Simulation summary

Q: What does GW (G₀W₀@PBE) give for ordered AlSe0.5S0.5 in P-6m2 (at the lattice parameters of Ga2SeS)?
A: The computed energy gap is 1.99 eV.